Calculated properties

Calculations on gaseous MoBr(CO)4⁻ (anion of: bromotetracarbonylmolybdenum) with ωB97M-V//ωB97X-D3(BJ) yield a spin multiplicity of the ground state of 1.